Calculated properties

hydroxylated α-cristobalite SiO₂(101) with 4.9 single silanols per nm², reaction O-H* + GaEt3 → O-GaEt2* + C2H6 (first ligand exchange), 1.63 nm² cell | r2SCAN+rVV10 | net Bader charge of the reacting O atom at the saddle point -1.50 e | net Bader charge of the reacting H atom at the saddle point 0.49 e | net Bader charge of the reacting Ga atom at the saddle point 1.36 e | net Bader charge of the reacting C atom at the saddle point -0.44 e
Cu₂O(100) with 5.6 bridging OH/nm² (model of native copper oxide), reaction O-H* + WCl5 → O-WCl4* + HCl, 1.43 nm² cell | r2SCAN+rVV10 | net Bader charge of the reacting O atom at the TS -1.16 e | net Bader charge of the reacting H atom at the TS 0.45 e | net Bader charge of the reacting W atom at the TS 2.18 e | net Bader charge of the reacting Cl atom at the TS -0.47 e
amorphous TiO₂ surface with an OH density of 4.1 nm⁻², reaction O-H* + MoCl5 → O-MoCl4* + HCl at a full inhibitor layer of (dimethylamino)trimethylsilane (bound by SiMe3(NMe2) + H* → SiC3H9* + C2H7N; 3.4 per nm²), less one molecule per cell,, 1.46 nm² cell | r2SCAN+rVV10 (remark: one patch of a glass that a learned potential made) | net Bader charge of the reacting O atom at the TS -1.12 e | net Bader charge of the reacting H atom at the TS 0.50 e | net Bader charge of the reacting Mo atom at the TS 2.20 e | net Bader charge of the reacting Cl atom at the TS -0.49 e
amorphous Al₂O₃ surface with an OH density of 7.2 nm⁻², reaction O-H* + AlMe3 → O-AlMe2* + CH4 (AlMe3 = trimethylaluminium) at a full inhibitor layer of acetic acid (bound by AcOH + OH* → C2H3O2* + H2O; 5.4 per nm²), less one molecule per cell,, 1.11 nm² cell | r2SCAN+rVV10 (remark: an unconfirmed saddle; one patch of a glass that a learned potential made; the reference layer relaxed to a lower form; the slab has a lower form) | net Bader charge of the reacting O atom at the TS -1.58 e | net Bader charge of the reacting H atom at the TS 0.42 e | net Bader charge of the reacting Al atom at the TS 2.43 e | net Bader charge of the reacting C atom at the TS -0.64 e
β-Si3N4(0001) with 6.0 OH and 6.0 NH per nm², reaction O-H* + hexyne → O-(hexyne·H)* (hexyne = 3-hexyne), 1.50 nm² cell | r2SCAN+rVV10 (remark: the slab has a lower form) | net Bader charge of the reacting O atom at the TS -1.51 e | net Bader charge of the reacting H atom at the TS 0.34 e
amorphous HfO₂ surface with an OH density of 6.7 nm⁻², reaction O-H* + SiMe3(NHSiMe3) → O-SiMe3* + SiMe3(NH2) (SiMe3(NHSiMe3) = hexamethyldisilazane), 1.19 nm² cell | r2SCAN+rVV10 (remark: one patch of a glass that a learned potential made) | net Bader charge of the reacting O atom at the TS -1.37 e | net Bader charge of the reacting H atom at the TS 0.45 e | net Bader charge of the reacting Si atom at the TS 2.96 e | net Bader charge of the reacting N atom at the TS -1.71 e
hydroxylated m-ZrO₂(1̄11) surface (4.5 bridging OH/nm²), reaction OH* + aniline → NHPh* + H2O, 1.33 nm² cell | r2SCAN+rVV10 | net Bader charge of the reacting O atom at the TS -1.24 e | net Bader charge of the reacting N atom at the TS -1.27 e | net Bader charge of the reacting H atom at the TS 0.59 e